Ir(111) at a terrace loading of 1.0 Br/nm², etch step *IrBr + *Br → IrBr2(g) (the Ir is an adatom, and takes Br from the terrace), in-plane supercell area: 1.02 nm2 | r²SCAN+rVV10 (remark: the saddle may be that of another motion) | iridium-bromine distance in the transition-state geometry, for the bond that forms: 3.59 angstrom | Ir-Br distance at the transition state, a bond that the reaction breaks, shorter of two: 3.34 angstrom | Ir-Br distance at the transition state, a bond that the reaction breaks, longer of two: 3.48 angstrom | ν_imag of the transition state (lower bound): 39 cm-1